When an ordered monolayer of the thiol C12H26S (R-SH → RS* + ½ H2, R = dodecyl) on bare Au(111) substrate is calculated with rev-vdW-DF2 (remark: not checked against measurements; without the metal adatoms that real thiolates bind; without the herringbone reconstruction; a small difference, which magnifies errors), the reaction energy per additional molecule as coverage goes from 3.92 to 4.58 nm⁻² (negative if favourable) is -1.6 eV and the reaction energy per additional molecule as coverage goes from 4.58 to 5.49 nm⁻² (negative if favourable) is -0.5 eV. When the reaction Ir(MeCp)(cod)(g) + 37/2 H2(g) → Ir(s) + 14 CH4(g) (cod: 1,5-cyclooctadiene) is calculated with RPBE//rev-vdW-DF2 (remark: this method missed its lab check, putting depositions too far uphill), the ΔE_rxn (electronic) is -16.85 eV, the ΔG at 200 °C with each gas at 1 bar is -12.14 eV, the ΔG at 300 °C with each gas at 1 bar is -11.71 eV and the ΔG at 400 °C with each gas at 1 bar is -11.22 eV. We ran r2SCAN+rVV10 on wz-AlN:Sr,Zr with 25% Sr and 25% Zr as percentages of all cation sites (0 GPa, Al24Sr12Zr12N48 quasirandom supercell, single configuration) and found that its effective coordination number of Al is 3.8, its average length of bonds to Al is 1.915 Å, its effective coordination number of Sr is 4.3, its average length of bonds to Sr is 2.504 Å, its effective coordination number of Zr is 3.8 and its average length of bonds to Zr is 2.079 Å. When an O atom (bonded to 2 In, 1 Ga and 1 Zn; 3.76 Å from the defect) at an O vacancy holding one H (charge +1; as H on metal; the missing O was bonded to 3 In and 1 Ga; nearest metals In at 2.0 Å, In at 2.2 Å, In at 2.3 Å, Ga at 2.8 Å and Zn at 3.2 Å) in amorphous In-Ga-Zn oxide (In:Ga:Zn = 3:1:2) is calculated with HSE06 on r2SCAN geometries (remark: such values missed their lab check; a learned potential made the glass), the C_Q(¹⁷O) is -0.96 MHz. When the first transition state in the aqueous oxidation of the Si-Ge bond of Si(GeH3)(OH)2-GeH3 (a cluster model of SiGe) by peracetic acid with HF (3 further explicit waters, etchant at 1 mol/L, its parts already together, multistep oxidation; at this point: Si-O forms and H transfer) is calculated with B3LYP-D4/C-PCM, the internuclear distance of the scissile Si–Ge bond to the leaving group is 2.397 Å, the imag. freq. (abs. value) is 140 cm-1, the internuclear distance of the nascent Si–O bond is 2.224 Å and the angle of the bond being formed to the leaving-group bond is 85 °. We ran r2SCAN molecular dynamics on a struck Si lattice atom in silicon carbide (space group P6_3mc, #186) (single 24.8 eV recoil event, 4H structure, one of the nonequivalent lattice sites, 4-fold coordinated by C, 192-atom simulation cell, T = 0 K, initial velocity ~3° from directly away from a bonded atom, at 69° to a nearest-neighbor direction and 69° to the c-axis, aimed 1.6 Å wide of the C atom 3.2 Å ahead) and found that its PKA displacement at t = 38.94 fs is 2.85 Å, its PKA displacement at t = 55.05 fs is 3.07 Å, its PKA displacement at t = 84.29 fs is 3.00 Å, its PKA displacement at t = 123.28 fs is 3.34 Å, its PKA displacement at t = 185.01 fs is 3.89 Å and its PKA displacement at t = 275.99 fs is 3.63 Å. When NMe3 adsorbed on Ru(0001), with a full layer of H in fcc hollows (non-dissociative adsorption, θ = 0.99 nm⁻²) is calculated with rev-vdW-DF2 (remark: not checked against measurements), the electronic adsorption energy ΔE_ads, exothermic negative is -0.61 eV. When P at the Cu(111)/Ta2N(0001) coincidence interface (trigonal Ta2N, Ta-terminated) (site of lowest segregation energy, one solute atom per 0.72 nm², near-coincidence match of 13:9 surface cells, in-plane rotation 13.9°, misfit accommodated by straining Ta2N -1.2% and -1.2%) is calculated with r2SCAN meta-GGA (remark: an idealized interface, with no sites tried inside the Ta2N), the distance from the P solute to the nearest Cu atom is 2.28 Å, the distance from the P solute to the nearest Ta atom is 2.45 Å, the Bader partial charge of the P impurity atom is -0.68 e and the Voronoi volume VV of solute P is 10.7 Å³.